DFT results

Compound & Space group & System & Theory & Remark & Result \\
\hline
W5S7Se3 & - & Te substituting for S (site 3 of 7) in a sheet, 1 in 14 & r2SCAN & doubtful & electron affinity 3.87 eV \\
TiAl3Ir4Co16 & P-43m, No. 215 & - & PBEsol+DMFT & - & maximum long-time d-shell magnetic moment in the paramagnetic phase 0.712 μ_B; largest equal-time local magnetic moment of any d shell 1.597 μ_B; effective mass enhancement 1.942 \\
Ti2Nb3Ru5 & C2/m & - & PBEsol & - & Debye temperature Θ_D from the average sound velocity 401.5 K \\
Ba2FeTaO6 & Fm-3m, No. 225 & - & AM05 & not the ground state & maximum atom-resolved spin moment 3.939 μ_B \\